Calculated properties

compound; symmetry; system; method; remark; result
monoclinic HfO2; P21/c; N on the O site paired with Li at an interstitial site (N_{O}–Li_{i}), charge -1, spin 1/2, on the O site with 4 Hf at a mean 2.20 Å, about C1 symmetry, nucleus: Hf with 7 O at 2.05 to 2.24 Å, 3.41 Å from the atom with the most spin; HSE06; "hardly checked against measurements for such a metal; this charge is never the stable one; the orbital term is left out, and may be large; the isotropic part lacks core polarization"; "Hf-177 isotropic HFCC 23.5 MHz; axial part (A∥ − A_iso)/2 of the ¹⁷⁷Hf hyperfine tensor -1.00 MHz"
the gas-phase addition MoOCl4 + SiH3N(CH3)2 → Mo(N(CH3)2)(SiH3O)Cl4; -; -; ωB97X-V; -; "Hirshfeld partial charge on Mo in the reaction product 0.79 e; Hirshfeld partial charge on Si in the reaction product 0.40 e"
unpassivated Al(111) surface; -; reaction CCTBA → CO* + C11H10Co2O5* (dissociative adsorption), surface cell area 1.10 nm²; r²SCAN+rVV10; not checked against measurements; "energy of reaction, from isolated reactants to product -0.26 eV; E(product, best site found) − E(separated reactants) -0.53 eV"
ZrB2; P6/mmm; K on the Zr site (K_{Zr}); r2SCAN; -; "partial charge on potassium from Bader analysis 0.51 e; magnetic moment on the K atom 0 μB; V_rel 6.9 Å³; d_min(K-B) 2.60 Å; d_min(K-Zr) 3.16 Å"